PET-MAD-S 1.6 (machine-learned potential) predicts that RhSrBaGe (R3m) has a shear modulus (Hill average) of 7.42 GPa, a Young's modulus (Hill average) of 20.09 GPa, an elastic constant C11 of 59.37 GPa, an elastic constant C12 of 29.36 GPa, an elastic constant C13 of 6.78 GPa and an elastic constant C33 of 26.71 GPa.
r²SCAN-L predicts that a Sn-for-Hf substitution (Sn_Hf) (site 2 of 2) in NbHf5N6 (R32) (10% Sn) has a density of states within about 0.4 eV of the Fermi level of 0.304 states/eV per atom.